crystal, space group, system, theory, remark, result
monoclinic BaCO3, No. 11, -, HSE06, -, calculated maximum gap around the Fermi energy 6.258 eV; calculated E_gap (HOMO-LUMO) 6.258 eV
Ba3In4Ge2, C2/m, -, HISS, -, average DOS within approximately ±0.2 eV of the Fermi level 0.127 states/eV per atom
YSc3Si6Ge6, No. 8, -, r²SCAN, -, ΔE_f -0.36 eV/atom
SrRhZnIn, R3m, "(11-20) surface, 6.6 Å film", r2SCAN+D3(BJ), -, average DOS within approximately ±0.2 eV of the Fermi level 0.608 states/eV per atom
ZrNi4P2, No. 136, "neutral Ni_P, 28-atom supercell, referenced to the pure elements", PBEsol, -, defect formation enthalpy ΔH_f 3.02 eV
Ge2Si3, C2/c, "(001) surface, 15.5 Å film, hydrogen-capped", HSE06, -, IP 4.98 eV
Cd2HgTe3, No. 5, "neutral Hg_Te (3-fold site), 24-site supercell", HSE06, -, calculated maximum gap around the Fermi energy 0.726 eV; calculated E_gap (HOMO-LUMO) 0.726 eV
Ti2Cu3Si, P63/mmc, "(10-10) surface, 4.2 Å film", HSE06, doubtful: the result may have an error that comes from the set-up or the analysis, largest on-site spin moment 1.396 μ_B
YInSe2S, Cm, -, B1WC, -, calculated VBM–CBM gap 1.33 eV
Rb2KMnF6, No. 87, "S_F (4-fold site), 1 in every 18 substituted", r2SCAN+rVV10, -, net μ_spin per cell 11 μ_B; largest on-site spin moment 3.418 μ_B
Y4Al2O, No. 139, -, LDA, -, average DOS within approximately ±0.2 eV of the Fermi level 0.599 states/eV per atom
SrMg2F6(11-20) surface, No. 162, 10.5 Å thin film, PBEsol, -, electron affinity χ 2.22 eV
Ti4P3, No. 220, -, PBEsol, -, average DOS within approximately ±0.4 eV of the Fermi level 0.686 states/eV per atom
Ag9Zn2Ga, No. 123, -, r2SCAN+D4, -, average DOS within approximately ±0.4 eV of the Fermi level 0.288 states/eV per atom
ordered CdS0.5Te0.5, No. 6, -, r²SCAN, -, unit-cell parameter a 7.610 Å; lattice parameter b 4.404 Å; length of lattice vector c 10.79 Å
WNi2, No. 191, -, AM05, -, average DOS within approximately ±0.4 eV of the Fermi level 1.041 states/eV per atom